{"compound": "hydroxylated (-111) face of monoclinic-phase HfO2 bearing 2.3 terminal and 2.3 bridging OH groups per square nanometer", "system": "surface Hf atom (bonded to 6 O, and to Cl of the adsorbate; 1.6 Å below the adsorbate-free surface's top heavy atom; one of 3 alike) beside reacted Si2Cl6 (split into Cl5Si2 (on Hf and O) and Cl (on Hf)), coverage 0.76 per nm²", "method": "r2SCAN on r2SCAN+rVV10 geometries", "remark": "other products may be lower", "Bader charge of Hf (ground state) [e]": 2.64, "Bader charge of Hf (with the core hole, counting its charge) [e]": 2.77, "range of the initial-state Hf 4f7/2 shifts over the like atoms (highest less lowest) [eV]": 0.20}